[r²SCAN] a Si dangling bond (backed by two N and one O) with P in place of the Si near the interface of Si2N2O on Si(001), 3.5 Å into the amorphous Si2N2O from interface 1 (remark: one site in one model; not checked against measurements): passivation reaction energy (negative if exothermic) exchanging atoms with black P and Si (Fermi level at mid-gap of Si) = 0.29 eV
[PBEsol ΔSCF on HSE06 geometries] model 3 of SiO2 on polar 4H-SiC surfaces, O atom (bonded to 2 Si at 1.64 to 1.66 Å with an angle of 135°; 2.6 Å from the defect's centre; 1.7 Å into the amorphous SiO2 from the interface at the C face (000-1) of 4H-SiC) at an O vacancy (charge 0; 1.7 Å into the amorphous SiO2 from the interface at the C face (000-1) of 4H-SiC) in a stack (remark: atoms' shifts narrowly missed their lab check; one small model of the interface): core-level O 1s binding-energy shift (relative to the mean line inside the amorphous SiO2 without the defect) = -0.77 eV, initial-state part of the O 1s shift (relative to the mean line inside the amorphous SiO2 without the defect) = 0.05 eV, final-state (screening) part of the O 1s shift (relative to the mean line inside the amorphous SiO2 without the defect) = -0.82 eV